First-principles data

Q: What does HSE give for NaInO2 (space group R-3m) (-2.4% uniaxial strain along [1-100], other dimensions held)?
A: The mean distance to the nearest neighbour is 2.230 Å, the shortest distance from O to its first shell of neighbours is 2.173 Å and the longest distance from O to its first shell of neighbours is 2.431 Å.

Task: estimate the r²SCAN result for Hf$_{3}$NbAl$_{12}$ (space group Im$\bar{3}$m, cubic) (in the Ti$_{3}$NbAl$_{12}$ lattice).
Answer: mean distance to the nearest neighbour 2.793 Å and mean distance from the Hf site to its 12 nearest neighbours 2.802 Å

Q: What does r²SCAN give for Hf$_{2}$Ni$_{2}$GaBi (space group P$\bar{4}$m2, tetragonal) (in the Hf$_{2}$Pt$_{2}$GaBi lattice)?
A: The mean distance to the nearest neighbour is 2.724 Å and the mean distance from the Ni site to its 8 nearest neighbours is 2.731 Å.

Task: estimate the r²SCAN result for PtNi$_{2}$In$_{4}$ (space group R$\bar{3}$m, rhombohedral) (under uniaxial strain of +3% in the [0001] direction, other dimensions fixed).
Answer: mean distance to the nearest neighbour 2.659 Å, shortest distance from Pt to its first shell of neighbours 2.646 Å and longest distance from Pt to its first shell of neighbours 2.782 Å

Task: estimate the HSE result for ZnCdSe$_{4}$ (space group P2$_{1}$/c, monoclinic) (sheared by +6.75% between the [001] and [010] axes).
Answer: mean distance to the nearest neighbour 2.475 Å, shortest distance from Se to its first shell of neighbours 2.349 Å and longest distance from Se to its first shell of neighbours 2.849 Å

Task: estimate the GGA-PBEsol result for Hf$_{3}$V$_{2}$C$_{3}$N$_{2}$ (space group I4/mmm, tetragonal) (in the Hf$_{3}$Nb$_{2}$C$_{3}$N$_{2}$ lattice).
Answer: mean distance to the nearest neighbour 2.134 Å and mean distance from the V site to its 6 nearest neighbours 2.219 Å

Q: What does GGA-PBEsol give for Fe$_{2}$WCSn (space group P4/mmm, tetragonal) (+2% biaxial strain parallel to (001), zero out-of-plane strain)?
A: The mean distance to the nearest neighbour is 2.179 Å, the shortest distance from C to its first shell of neighbours is 2.003 Å and the longest distance from C to its first shell of neighbours is 2.051 Å.

Task: estimate the r²SCAN result for 2H-germanium (sheared by +4.5% between the [0001] and [1$\bar{1}$00] axes).
Answer: mean distance to the nearest neighbour 2.441 Å, shortest distance from Ge to its first shell of neighbours 2.439 Å and longest distance from Ge to its first shell of neighbours 2.469 Å